Simulation summary

Crystal	Case	Method	Remark	log10 of the reverse rate constant in s⁻¹ at 300 °C, per site at unit coverages
the reaction Ni(dmap)2* → Ni(dmap)* + dmap* on Ni/Si-terminated NiSi(111) precovered with 13.0 Si per nm²	1.54 nm² cell, dmap: 1-dimethylamino-2-propoxide	harmonic transition-state theory on RPBE//rev-vdW-DF2	the surface itself rearranges; the search may have missed a lower arrangement of the layer	-17.8